DFT results

Calculations on InGaS3 [P1] with r2SCAN+rVV10 yield a volume of 22.8 Å³/atom.
With r2SCAN meta-GGA, we obtain for AgAu<sub>2</sub>BaIn<sub>3</sub>Y<sub>2</sub> [No. 38] a calculated electronic band gap E<sub>g</sub> with SOC included of 0.00 eV.